{"formula": "W3NbS5Te3", "sg": "P3m1, No. 156", "case": "P dopant on a S site (P_S) (site 3 of 5), substituted fraction x = 1/15", "xc": "vdW-DF2", "remark": "doubtful", "density of electronic states g(E) within roughly 0.4 eV on either side of the Fermi level [states/eV per atom]": 0.408}